Computed values

Si(111) slab with a single H atom adsorbed on every top-layer atom, band of the Si-H stretch of SiH bonded to three Si (3 modes per cell) at the reacting site after the step Si-H* + MoO2Cl2 → Si-MoO2Cl* + HCl, 1.2 nm² surface cell by r2SCAN+rVV10 (remark: not checked against measurements; this method's intensities are noisy on Si and Ge, and weak ones by twofold or more; the product may have lower forms) -> out-of-plane IR intensity per cell 14 km/mol
α-cristobalite SiO2(101) surface with 4.9 single silanol groups per nm², band of the antisymmetric N-C stretch of CH3 bonded to N (mixed with the rock of CH3 bonded to N; skeletal bend at Si bonded to C, two N and O; the lower in wavenumber of 2 such; one mode per cell) at the reacting site after the step O-H* + SiMe2(NMe2)2 → O-SiMe(NMe2)2* + CH4, 1.6 nm² surface cell by r2SCAN+rVV10 (remark: not checked against measurements; the product may have lower forms) -> out-of-plane IR intensity per cell 4.7 km/mol